GaN [P63mc], Al on Ga's site at the threading edge (a-type) dislocation, Burgers vector 1/3⟨11-20⟩, line along [0001], glide plane (1-100), core structure: 5/7 ring, one defect per 10.4 Å of line; dielectric-dependent r2SCAN hybrid on r2SCAN geometries (remark: the same calculation in r2SCAN missed its lab check in Si); binding energy to the dislocation (positive if they attract, charge 0) 0.18 eV
SiC [F-43m], C vacancy at the Si core of the Lomer edge dislocation, Burgers vector 1/2⟨110⟩, line along ⟨110⟩, glide plane (001), core structure: 5/7 ring, one defect per 12.3 Å of line; HSE06 on r2SCAN geometries (remark: the same calculation in r2SCAN missed its lab check in Si; the crystal between the cell's cores is strongly sheared); binding energy to the dislocation (positive if they attract, charge +2) 1.54 eV; binding energy to the dislocation (positive if they attract, charge +1) 1.83 eV; binding energy to the dislocation (positive if they attract, charge 0) 2.27 eV
silicon [Fd-3m, #227], Sn dopant on the Si lattice site at the positive (interstitial) Frank partial, Burgers vector 1/3⟨111⟩, line along ⟨110⟩, fault plane (111), core structure: 5/7 ring, with every atom fourfold, one defect per 15.4 Å of line; dielectric-dependent r2SCAN hybrid on r2SCAN geometries (remark: the same calculation in r2SCAN missed its lab check); binding energy to the dislocation (positive if they attract, charge 0) 0.69 eV
GaAs [F-43m], Ga vacancy at the As core of the 30° Shockley partial, Burgers vector 1/6⟨112⟩, line along ⟨110⟩, glide plane (111), core structure: glide set, with its core atoms paired along the line, one defect per 16.0 Å of line; HSE06 on r2SCAN geometries (remark: the same calculation in r2SCAN missed its lab check in Si; includes the potential of a charged line, which depends on the cell); binding energy to the dislocation (positive if they attract, charge -2) 1.21 eV; binding energy to the dislocation (positive if they attract, charge +1) 1.21 eV; binding energy to the dislocation (positive if they attract, charge -1) 1.34 eV; binding energy to the dislocation (positive if they attract, charge -3) 1.11 eV
Cu [Fm-3m], Cr on Cu's site at the 1/2⟨110⟩ 60° dislocation, Burgers vector 1/2⟨110⟩, line along ⟨110⟩, glide plane (111), one defect per 7.6 Å of line; DFT-PBEsol (remark: the same calculation in r2SCAN missed its lab check); binding energy to the dislocation (positive if they attract) 0.14 eV
rhodium [Fm-3m, #225], substitutional Sn on the Rh site at the 1/2⟨110⟩ 60° dislocation, b = 1/2⟨110⟩, line direction ⟨110⟩, slip plane (111), defect spacing of 8.0 Å along the line; DFT-PBEsol (remark: the same calculation in r2SCAN missed its lab check in other metals); binding energy to the dislocation (positive if they attract) 0.66 eV
W [Im-3m], Ag on W's site at the 1/2⟨111⟩ edge dislocation, Burgers vector 1/2⟨111⟩, line along ⟨112⟩, glide plane (110), one defect per 7.7 Å of line; RPBE on PBEsol geometries (remark: the same calculation in r2SCAN missed its lab check); binding energy to the dislocation (positive if they attract) 1.31 eV
germanium [Fd-3m, #227], Ge-site Sb impurity at the 30-degree Shockley partial dislocation, Burgers vector 1/6⟨112⟩, line along ⟨110⟩, glide plane (111), core structure: glide set, with its core atoms paired along the line, one defect per 16.1 Å of line; dielectric-dependent r2SCAN hybrid on r2SCAN geometries (remark: the same calculation in r2SCAN missed its lab check in Si; an electronic state is unsure); binding energy to the dislocation (positive if they attract, charge +1) 0.19 eV
Co [P63/mmc], Hf on Co's site at the basal ⟨a⟩ edge dislocation, Burgers vector 1/3⟨11-20⟩, line along ⟨1-100⟩, glide plane (0001), one defect per 8.7 Å of line; r2SCAN on RPBE geometries (remark: this method missed its lab check in other metals; this method wrongly puts fcc cobalt below hcp); binding energy to the dislocation (positive if they attract) 0.64 eV
Ta [Im-3m], Mn on Ta's site at the 1/2⟨111⟩ edge dislocation, Burgers vector 1/2⟨111⟩, line along ⟨112⟩, glide plane (110), one defect per 8.0 Å of line; RPBE on PBEsol geometries (remark: the same calculation in r2SCAN missed its lab check); binding energy to the dislocation (positive if they attract) 0.65 eV
aluminum [Fm-3m, #225], In solute substituting for Al at the edge dislocation with Burgers vector 1/2⟨110⟩, b = 1/2⟨110⟩, line direction ⟨112⟩, slip plane (111), defect spacing of 9.8 Å along the line; RPBE on PBEsol geometries (remark: the same calculation in r2SCAN missed its lab check); binding energy to the dislocation (positive if they attract) 0.41 eV
molybdenum [Im-3m, #229], substitutional Mn on the Mo site at the 1/2⟨111⟩ screw dislocation, b = 1/2⟨111⟩, line direction ⟨111⟩, defect spacing of 8.1 Å along the line; DFT-PBEsol (remark: the same calculation in r2SCAN missed its lab check in other metals); binding energy to the dislocation (positive if they attract) 0.40 eV
GaP [F-43m], Zn on Ga's site at the Ga core of the 90° Shockley partial, Burgers vector 1/6⟨112⟩, line along ⟨110⟩, glide plane (111), core structure: glide set, with the double-period reconstruction, one defect per 15.4 Å of line; HSE06 on r2SCAN geometries (remark: the same calculation in r2SCAN missed its lab check in Si; only the best place tried, as it's hardly bound or is repelled; includes the potential of a charged line, which depends on the cell); binding energy to the dislocation (positive if they attract, Fermi level at mid-gap, charge +1 at the core and -1 in the bulk) 0.14 eV